Computed values

According to RPBE//rev-vdW-DF2, the conversion of surface-bound CH3OH to surface-bound CH3O and one H adatom on Ir(211) with acac preadsorbed at an areal density of 1.6 nm⁻² (1.82 nm² cell, acac: acetylacetonate) (remark: the layer has a lower arrangement that the search missed; the barrier may be too high, as the path starts above the reactants' lowest state; the search may have missed a lower arrangement of the layer; the clean surface's cell may differ in width) has a change in apparent activation energy relative to the clean surface, both measured from the gas phase of 0.03 eV.